DFT results

Within r2SCAN+D3(BJ), a sheet of InGaSeTe (P63mc) (3 layers) (remark: doubtful) is found to have a conduction band minimum below the vacuum level of 4.89 eV. Sr5SnSe6(0 1 0) (No. 12) (6.5-Å-thick slab) was studied in LDA, where its conduction band minimum below the vacuum level equals 2.24 eV. The (100) surface of In2SeS (Pmn21) (10.1 Å film) was studied in PBEsol, where its conduction band minimum below the vacuum level equals 4.54 eV. A nanosheet of In6TeS2Se3 was studied in PBEsol (remark: doubtful), where its conduction band minimum below the vacuum level equals 4.27 eV. Within r2SCAN+D3(BJ), a nanosheet of AsP3 (No. 8) (3L) (remark: doubtful) is found to have a conduction band minimum below the vacuum level of 4.90 eV. Within HSE06+D3, a nanosheet of Li2HfCl6 (lithium hexachlorohafnate) (No. 148) (3L) is found to have a conduction band minimum below the vacuum level of 3.43 eV. Within HSE06, SrAuP(11-20) (No. 187) (6.4-Å-thick slab) is found to have a conduction band minimum below the vacuum level of 3.59 eV. Within r2SCAN+D3(BJ)-ATM, substitutional Se on the F site (2-fold site) in a sheet of PtOF2 (1 out of 16) (remark: doubtful) is found to have a conduction band minimum below the vacuum level of 7.23 eV. Within rVV10, a nanosheet of Ge2PtS2Te2 (No. 12) (3L) is found to have a conduction band minimum below the vacuum level of 5.56 eV. Within LDA, Cs2Li3I5(0 1 0) (No. 12) (9.3-Å-thick slab) is found to have a conduction band minimum below the vacuum level of 1.79 eV. Within rev-vdW-DF2, a nanosheet of NiO2 (nickel(IV) oxide) is found to have a conduction band minimum below the vacuum level of 7.07 eV. Within r2SCAN, Bi3AsS3(0 1 0) (No. 11) (4.1-Å-thick slab) is found to have a conduction band minimum below the vacuum level of 4.18 eV. A sheet of HgVO3 (P-1) (1 layer) was studied in r2SCAN+rVV10, where its conduction band minimum below the vacuum level equals 5.45 eV. The (11-20) surface of Mg2Cd3S3Te2 (R3m) (6.4 Å film) was studied in HSE06, where its conduction band minimum below the vacuum level equals 3.44 eV. The (0 0 1) surface of LiPF6 (lithium hexafluorophosphate) (No. 225) (14.6-Å-thick slab) was studied in HSE06, where its conduction band minimum below the vacuum level equals 1.38 eV. Within LDA, CaBiO2Cl(0 0 1) (No. 11) (14.9-Å-thick slab) is found to have a conduction band minimum below the vacuum level of 1.46 eV.